DFT results

## Mg diffusion along the Σ19 (331)[1-10] symmetric tilt grain boundary in fcc Al
RPBE results
remark: the same calculation in r2SCAN missed its lab check
E(substitutional Mg) − E(most stable Mg state there): 0.00 eV
energy of the Mg_Al–v_Al pair above the most favourable Mg configuration there: 0.16 eV
energy of interstitial or interstitialcy Mg above the most favourable Mg configuration there: 0.28 eV

## Mg migration along the N-terminated Cu(111)/TiN(111) coincidence interface, periodic interface cell with 4:3 surface cells, 30° between the lattices, TiN strain -2.4% × -2.4%
PBEsol results
remark: the same calculation in r2SCAN missed its lab check; an idealized interface
E(substitutional Mg) − E(most stable Mg state there): 0.00 eV
energy of the Mg_Cu–v_Cu pair above the most favourable Mg configuration there: 0.21 eV